First-principles data

HLE17 run on CSi3 (space group P-6m2, hexagonal) finished: calculated Eg = 0.00 eV
DFT (PBEsol) run on HfNb5N6 (space group P-6m2, hexagonal) finished: density of states within about 0.4 eV of the Fermi energy = 0.240 states/eV per atom, Voigt–Reuss–Hill shear modulus = 203.2 GPa, modulus of elasticity (Hill average) = 505.6 GPa, elastic stiffness constant C11 = 605.8 GPa, elastic stiffness constant C12 = 207.6 GPa, elastic stiffness constant C13 = 170.2 GPa
vdW-DF2 run on Ti4C2SSe (space group P-6m2, hexagonal) finished: ΔEf = -1.15 eV/atom
DFT (PBEsol) run on Sc6Bi3TeSe2 (space group C2/m, monoclinic) finished: bulk modulus B0 = 73 GPa
DFT (r2SCAN) run on Ga2In5P7 (space group Imm2) finished: mh* (harmonic average over directions) = 0.215 m₀, maximum zone-centre phonon frequency ω_max of the modelled cell = 361.1 1/cm
hybrid DFT (HSE06) run on RbK2LaBr6 (space group R3, rhombohedral) finished: calculated smallest direct gap = 5.804 eV
MACE-MPA-0 (machine-learned potential) run on Ti3Ru4Pt (space group Pmmm, orthorhombic) finished: cell volume per atom = 14.6 Å³/atom
PET-OMAD-S (machine-learned potential) run on In2Ga2AlSb5 (space group Imm2, orthorhombic) finished: lowest Γ-point phonon frequency excluding acoustic modes (imaginary reported as negative) = 36.30 1/cm
DFT (PBEsol) run on Ga2Al2BN5 (space group R3m, rhombohedral) finished: mh* (harmonic average over directions) = 0.634 m₀
rVV10 run on PdPtSn2S8 (space group P-1, triclinic) (remark: doubtful: it relaxed to a cell whose proportions differ from the given one's by over 8%) finished: mh* (harmonic average over directions) = 0.484 m₀, Voigt–Reuss–Hill shear modulus = 24.70 GPa, modulus of elasticity (Hill average) = 62.85 GPa, maximum zone-centre phonon frequency ω_max of the modelled cell = 316.5 1/cm, ΔE_mix vs. C2/m PdSnS4 and C2/m PtSnS4 = -0.045 meV per atom, Voigt-Reuss-Hill Poisson ratio ν_VRH = 0.272
DFT (PBEsol) run on CsRbTe (space group P4_2/mmc, tetragonal) finished: polycrystalline longitudinal elastic wave velocity vl = 2.259 km/s, transverse wave speed cT in a polycrystalline solid = 1.146 km/s, Debye temperature (elastic) = 101.3 K
DD-PBE0 run on CsNO2 (space group Cm) finished: calculated Eg = 7.42 eV
PET-OMat-S (machine-learned potential) run on AuAg2Zn (space group P4/mmm, tetragonal), on the lattice of AuCu2Zn (remark: without LO-TO splitting) finished: highest Γ-point phonon frequency = 249 1/cm
DFT (LDA) run on Sc2SnN (space group R-3m, rhombohedral) (remark: doubtful: it includes the strain energy of another functional's geometry) finished: ΔEf = -1.53 eV/atom
DFT (r2SCAN) run on InGaAl2Sb3As (space group Cm, monoclinic) (remark: doubtful) finished: mean high-frequency relative permittivity = 11.91, directionally averaged long-wavelength refractive index = 3.452
hybrid DFT (HSE06) run on Sr3Zn3BiAs2H3 (space group R3, rhombohedral), at 5 GPa (remark: without LO-TO splitting) finished: highest Γ-point phonon frequency = 1283 1/cm
DFT (r2SCAN) run on 3R-AgGaO2, -1% uniaxial strain along [0001] finished: E_strain = 1.620 meV per atom, uniaxial stress σ (positive in tension) = -4.196 GPa
r²SCAN+rVV10 run on SnPb7Si4 (space group P1) finished: density of states within about 0.4 eV of the Fermi energy = 0.362 states/eV per atom
DFT (LDA) run on Cd4SnSe5 (space group I4/mmm, tetragonal), +1% uniaxial strain along [110] finished: cell volume per atom = 22.7 Å³/atom
DFT (r2SCAN) run on AuBiOTe (space group Cmme, orthorhombic) (remark: without LO-TO splitting) finished: highest Γ-point phonon frequency = 368 1/cm
r²SCAN+D3(BJ) run on Mg2Sc2S2Se3 (space group P-3m1, trigonal), on the lattice of Mg2Ga2S2Se3 finished: lowest Γ-point phonon frequency excluding acoustic modes (imaginary reported as negative) = -44.96 1/cm
BLYP run on SnSi6C (space group P-42m, tetragonal), +1.2% biaxial strain in the (001) plane finished: cell volume per atom = 20.2 Å³/atom
PET-OMAD-S (machine-learned potential) run on Ru2CuAl3 (space group Cmmm, orthorhombic), at 5 GPa finished: cell volume per atom = 12.6 Å³/atom
r²SCAN+D3(BJ) run on Mg2AsPS6 (space group R3, rhombohedral) finished: electron band mass = 0.66 m₀